compound, space group, theory, result
MgY2Si2, "P4/mbm, No. 127", DFT (r2SCAN), density 3.94 g/cm³; energy above competing phases -66 meV/atom; cohesive energy 4.64 eV/atom; states at Fermi level 0.29 per eV per atom
ReZr3Sc3Te2, "P-62m, No. 189", DFT (r2SCAN), density 7.03 g/cm³; cohesive energy 5.22 eV/atom; states at Fermi level 1.082 per eV per atom
RbMg2As2H, P3m1, DFT (r2SCAN), density 3.19 g/cm³
Ga4P3SCl, "Pmn2_1, No. 31", r2SCAN+D4, density 3.76 g/cm³; energy above competing phases 4 meV/atom
lithium cyanate, "R3m, No. 160", DFT (r2SCAN), density 1.89 g/cm³; energy above competing phases 104 meV/atom; cohesive energy 5.28 eV/atom
NbOI2Cl, "C2, No. 5", optB86b-vdW, density 4.61 g/cm³; energy above competing phases 1 meV/atom
Ba2YVO6, Amm2, DFT (r2SCAN), density 5.47 g/cm³; energy above competing phases 77 meV/atom; cohesive energy 6.21 eV/atom
KCu2Te2, I4/mmm, r2SCAN+rVV10, density 5.58 g/cm³; energy above competing phases -11 meV/atom; cohesive energy 3.33 eV/atom; states at Fermi level 0.33 per eV per atom